Computed values

[HSE06 ΔSCF on r²SCAN+rVV10 geometries] (101) facet of SiO2 in the α-cristobalite phase capped with 4.9 NH2 per nm², Sn atom (in C6H18N3Sn; bonded to 3 N, and to N of the surface) of the adsorbed product of the step N-H* + Sn(NMe2)4 → N-Sn(NMe2)3* + HNMe2, coverage 0.61 per nm² (remark: not checked against measurements; one of several forms of this termination; the surface is metastable, as it has a lower form; the product may have lower forms): Sn 3d5/2 binding-energy shift from the gas-phase Sn(NMe2)4 reference (Sn bonded to 4 N) = -0.76 eV